DFT results

At the r2SCAN+rVV10 level, YSm₂K₃Se₆ (No. 12) shows a distance to the next valence band of 0.00 eV. At the r2SCAN+rVV10 level, LaCsGeS₄ (No. 11) shows a distance to the next valence band of 0.20 eV.